First-principles data

We ran HSE06 hybrid DFT on the (010) surface of Pb5Se3Te2 [Immm] (6.3 Å film) and found that its mean nearest-neighbour distance is 2.872 angstrom, its extent of the slab's atomic coordinates along the surface normal is 4.040 angstrom and its smallest interatomic separation is 2.780 angstrom.